First-principles data

Formula & Case & Functional & Remark & Transition-state energy (relative to the separated reactants) [eV] & Activation barrier (from the adsorbed state) [eV] \\
\hline
amorphous HfO2 with 6.7 OH per nm² & reaction [C2H2N3]* + HfCl4 → Cl* + [C2H2N3]HfCl3* at a full inhibitor layer of 1,2,4-triazole (bound by triazole + OH* → C2H2N3* + H2O; 4.2 per nm²), 1.19 nm² cell & r²SCAN+rVV10 & not checked against measurements; from a constrained structure, not a true saddle; one patch of a glass that a learned potential made & -1.02 & 0.38 \\